Simulation summary

We ran r2SCAN on a neutral boron-site vacancy (VB) in Sc2Rh5SiB2 in P4/mbm (at the B-rich extreme) and found that its unrelaxed formation energy is 1.26 eV and its change of net moment is 0.0 μB.